crystal  space group  system  functional  calculated bandgap [eV]
(100) InAlSb₂ surface  P-4m2, no. 115  11.2 Å thick layer  r2SCAN  0.8
(001) La₈Al₂Ge surface  C2/m, no. 12  13.4 Å thick layer  HSE06  0.0
ZnAlGaSe2S2  P222  -  r2SCAN0  3.8
Ca₂RuZn₆  P-3m1, no. 164  -  r2SCAN+SOC  0.0
Ga2AlAs3  Cc  -  r2SCAN  1.4
Na₃AgTe₄O₁₄  C2/m, no. 12  -  N12  0.0
SrMg2Y  P4/mmm  (110) surface, 11.1 Å film  r2SCAN  0.0
Cs2PdAuO4  Amm2  -  BEEF-vdW  0.0
(100) Cs₂SrSn₂S₄ surface  C2/m, no. 12  7.9 Å thick layer  HLE16  2.4
Ga₄PAs₂Sb  I-4, no. 82  -  evGW@r2SCAN  1.4
Ni₈N  Fm-3m, no. 225  -  HISS  0.0
WPt₂  -  thin (010)-oriented layer, thickness ≈ 8 Å  PBEsol  0.0
(110) Sc₂Ag₃Ga₂ surface  Cmmm, no. 65  12.0 Å thick layer  HSE06  0.0
(100) CaFeCoC₂ surface  I-4m2, no. 119  8.5 Å thick layer  HSE06  0.0
Mg₃La₃PdIn₂  -  thin (10-10)-oriented layer, thickness ≈ 13 Å, indices referred to the ordered cell, Sn substituted for the outermost In  MGGAC  0.0
(100) In₂AlN₃ surface  I-4m2, no. 119  6.7 Å thick layer  PBEsol  0.7
(100) Ta₂WSi₂ surface  P4/mbm, no. 127  13.1 Å thick layer  r2SCAN  0.0
MgLu2TiO6  R-3  -  HSE06  5.1
Mg4HgSeTe4  Imm2  -  HSE06  2.2
Mg₂ZnO₃  Cmmm, no. 65  -  HSE06  4.1
TiVC2  P63/mmc  (11-20) surface, 4.5 Å film  HSE06  0.0
ZrTa₂Nb₃  P4/mmm, no. 123  -  r2SCAN+SOC  0.0
Ba₃Sr  -  thin (001)-oriented layer, approx. thickness: 14 Å, orientation: {110} (parent cubic basis), substitution: Ca for outermost Ba  HSE06  0.0
Pt₉Ag₂Au₄  P-1, no. 2  -  r2SCAN  0.0